First-principles data

* Cd2SSe in P3m1, -1.2% biaxial strain in the (0001) plane: DFT-LDA computed Eg 0.38 eV